First-principles data

| formula | symmetry | system | theory | remark | result | observed |
|---|---|---|---|---|---|---|
| Cu2AgAu2Pd2(001) surface | C2/m, monoclinic | 5.9 Å film | r2SCAN+SOC | - | work function φ 4.63 eV | - |
| orthorhombic CsMnO4 | Pnma | (001) surface, 4.0 Å film | HSE06 hybrid DFT | - | computed minimum direct band gap 3.758 eV | - |
| SnGaHf4N2(11-20) surface | P-6m2, hexagonal | 4.8 Å film | HSE12s | doubtful: it includes the strain energy of another functional's geometry | surface energy per unit area 1.78 J m-2 | - |
| Pb3MgS4(11-20) surface | R-3m, rhombohedral | 4.0 Å film | r2SCAN meta-GGA | - | surface energy per unit area 0.21 J m-2 | - |
| Zn9Ti2La | C2/m, monoclinic | neutral Ti vacancy, 36-atom cell | optPBE-vdW | - | mean density of states in a window of roughly ±0.4 eV centred on EF 0.578 states/eV per atom; degree of spin polarisation around EF -5.99 %; total magnetization of the cell 5.25 μB; maximum local spin moment 0.785 μB | - |
| Zr2SrBa3S4Te4 | Amm2, orthorhombic | - | HSE06 hybrid DFT | - | V/N 31.1 Å³/atom | - |
| Mg3In2Ga | - | (010) film, about 14 Å thick ({110} on the underlying tetragonal axes) | DFT (PBEsol) | - | cell parameter a 4.490 Å; b-axis length 8.352 Å; average nearest-neighbor distance ⟨dNN⟩ 2.993 Å; separation of the outermost nuclei along the surface normal 11.65 Å | - |
| Al4Au8Ca | C2/m, monoclinic | Si substituting for Al, 1 in 8 | HSE06 hybrid DFT | - | mean density of states in a window of roughly ±0.4 eV centred on EF 0.258 states/eV per atom | - |
| NbAlSc2O7(010) surface | Cm, monoclinic | 13.3 Å film | r2SCAN+rVV10 | - | surface energy per unit area 1.47 J m-2 | - |
| Pb2RuNaO6(001) surface | P21/c, monoclinic | 16.1 Å film | DFT-LDA | doubtful | work function φ 4.41 eV | - |
| Al8SiCN4S2 | Amm2, orthorhombic | - | HSE06 hybrid DFT | doubtful: it includes the strain energy of another functional's geometry | mixing energy relative to Al4CN2S and Al4SiN2S in the I-42m structure 33.69 meV atom⁻¹ | - |
| ordered AlP0.4Sb0.6(11-20) surface | R3m, rhombohedral | 4.2 Å film | DFT-LDA | - | CBM depth below vacuum 3.86 eV | - |
| alpha-quartz GeO2 | P3121 | (10-11) surface, 10.3 Å film | MACE-MPA-0 (machine-learned potential) | - | surface energy per unit area 1.18 J m-2 | - |
| Sc6Ir5Pt | Cmmm | (010) surface, 13.3 Å film | r2SCAN+SOC | - | work function φ 4.03 eV | - |
| Al2Cu4Ni(010) surface | Cm, monoclinic | 7.1 Å film | r2SCAN meta-GGA | - | mean density of states in a window of roughly ±0.2 eV centred on EF 0.363 states/eV per atom | - |
| iodine | C2, monoclinic | substitutional Te atom (site 3 of 4), 1 in 24 | TM | - | computed widest band gap in the vicinity of the Fermi level 0.341 eV; computed HOMO-LUMO energy gap ΔEHL 0.170 eV | undoped I (Cmce): band gap 1.3 eV |